{"compound": "CaHSCl", "space_group": "P63mc", "method": "r2SCAN", "static dielectric constant": 5}
{"compound": "tetragonal Ca2OTe", "space_group": "P4/nmm", "method": "PBEsol", "static dielectric constant": 14}